Simulation summary

[LDA on r2SCAN+rVV10 geometries] shorted metal-ferroelectric-metal structure of Pca2_1 Hf0.5Zr0.5O2(001) with Ti-terminated TiN(111) as top and bottom electrodes, 8 cation planes thick, ordered alloy, rock-salt TiN strained to fit the film, abrupt single-domain model, polarization counted from cubic fluorite, polarized from bottom to top, with one added O atom between cation planes 2 and 3 from the bottom, one per 79 Å², neutral cell (remark: not checked against measurements; the film became distorted at an interface): formation energy of the added O (relative to O2 at 0 K, uncorrected) = -3.23 eV
[PBEsol with a finer k-mesh on r2SCAN+rVV10 geometries] ferroelectric Pca2_1 Hf0.5Zr0.5O2(001) film sandwiched between W(110) electrodes under short-circuit conditions, N = 8 cation planes, ordered alloy, bcc W strained to the film, abrupt monodomain model, polarization counted from cubic fluorite, pointing away from the bottom interface, one added O between cation planes 6 and 7 counted up from the bottom, one per 79 Å², neutral supercell (remark: not checked against measurements; the added atom left the layer that it was put in): formation energy of the added O (relative to O2 at 0 K, uncorrected) = -2.41 eV